{"formula": "vacant O site near the interface of orthorhombic-phase HfO2(100) on amorphous SiO2", "case": "2.1 Å into the amorphous SiO2 from interface 2, at a site bonded to 2 Si", "xc": "HISS", "remark": "one site in one model; a metastable level in HSE06; the same calculation in HSE06 missed its lab check", "defect charge transition energy (+1/0) above the valence band edge of orthorhombic HfO2 [eV]": 1.13}